At the r2SCAN+U level, tetragonal CaMg₃₀MnO₃₂ (space group P4/mmm, #123) shows a net magnetization of 0.08 μ_B/atom.
At the r2SCAN level, tetragonal Ta₂NiPd₉ (space group P4/mmm, #123) shows a net magnetization of 0.00 μ_B/atom.
According to r2SCAN, monoclinic Cu₃Cr₄Ti₂Se₁₂ (space group C2/c, #15) has a net magnetization of 0.55 μ_B/atom.
At the r2SCAN+U level, CuNiPuO6 (space group P42nm) shows a net magnetization of 0.11 μ_B/atom.